First-principles data

## Ta₃Ru₄Al (112̄0) (R3̄m), 8.7 Å thick film
MACE-MPA-0 (machine-learned potential) results
E_surf: 2.05 J m⁻²

## La₄Zn₂O (001) (I4/mmm), 21.8 Å thick film
r²SCAN results
E_surf: 0.77 J m⁻²

## Ti₆CN₂ (001) (P4₂/mnm), 4.6 Å thick film
mBEEF results
remark: doubtful: it includes the strain energy of another functional's geometry
E_surf: 2.61 J m⁻²

## zinc metasilicate (112̄0) (R3m), 7.8 Å thick film
rigid-ion Morse (force field) results
E_surf: 0.39 J m⁻²

## Au₂AgZn (110) (P4/mmm), 6.3 Å thick film
r²SCAN results
E_surf: 0.97 J m⁻²

## PdSnS (010) (Pca2₁), 6.1 Å thick film
r²SCAN results
E_surf: 0.99 J m⁻²

## CoPt₅ (101̄0) (P6̄2m), 12.3 Å thick film
PET-OMat-S (machine-learned potential) results
E_surf: 2.02 J m⁻²

## Y3Sb2S (P-3m1), (10-10) surface, 3.6 Å film
HSE03 results
remark: doubtful: it includes the strain energy of another functional's geometry
E_surf: 1.29 J m⁻²

## NbV₄Mn₅ (101) (P4/mmm), 11.3 Å thick film
HSE results
remark: doubtful: it includes the strain energy of another functional's geometry
E_surf: 3.76 J m⁻²

## SrNiAl2 (R3m), (11-20) surface, 10.5 Å film
PET-OMat-S (machine-learned potential) results
E_surf: 0.91 J m⁻²

## WCr₅ (110) (C2/m), 11.0 Å thick film
vdW-DF-cx results
remark: doubtful: it includes the strain energy of another functional's geometry
E_surf: 3.89 J m⁻²

## Pt₂GeSn (001) (Pmmn), 13.7 Å thick film
BLYP results
remark: doubtful: it includes the strain energy of another functional's geometry
E_surf: 0.40 J m⁻²

## NbW2 (P-3m1), (0001) surface, 11.0 Å film
GGA-PBEsol results
E_surf: 3.32 J m⁻²

## SrCa₂In₂Ge (010) (Cmcm), 11.7 Å thick film
GGA-PBEsol results
E_surf: 0.45 J m⁻²

## Sc₄RhPd₃ (110) (P4/mmm), 4.5 Å thick film
DFT-LDA results
remark: doubtful: it includes the strain energy of another functional's geometry
E_surf: 1.57 J m⁻²

## InGa₂Te₄ (101) (I4̄2m), 10.9 Å thick film
r²SCAN results
E_surf: 0.25 J m⁻²

## antiperovskite Sr₃GeO (001) (Pnma), 10.6 Å thick film
HSE results
remark: doubtful: it includes the strain energy of another functional's geometry
E_surf: 0.60 J m⁻²

## Cd₂SeTe (100) (P4/nmm), 8.3 Å thick film
HSE results
remark: doubtful: it includes the strain energy of another functional's geometry
E_surf: -0.02 J m⁻²

## CrTi2ZrN4 (R3m), (11-20) surface, 4.6 Å film
BLYP results
remark: doubtful: it includes the strain energy of another functional's geometry
E_surf: 2.27 J m⁻²

## Co₃Cu₂Al₂ (112̄0) (R3m), 6.5 Å thick film
EAM (force field) results
E_surf: 1.60 J m⁻²

## Ti₂NbIn (001) (Cmcm), 9.4 Å thick film
HSE12s results
remark: doubtful: it includes the strain energy of another functional's geometry
E_surf: 2.00 J m⁻²

## Ir₂Si (001) (Pnma), 7.6 Å thick film
DFT-LDA results
remark: doubtful: it includes the strain energy of another functional's geometry
E_surf: 2.46 J m⁻²

## YScIrZn (F-43m), (110) surface, 7.1 Å film
GGA-PBEsol results
E_surf: 1.30 J m⁻²

## TiMo3 (Immm), (010) surface, 6.6 Å film
DFT-LDA results
remark: doubtful: it includes the strain energy of another functional's geometry
E_surf: 3.26 J m⁻²